Simulation summary

Task: estimate the r2SCAN+rVV10 result for CdBe$_4$Se$_5$ (I$\bar{4}$m2).
Answer: magnetic moment 0.00 μB per atom

Task: estimate the r2SCAN+D4 result for BNH (Cm).
Answer: density ρ 1.59 g cm⁻³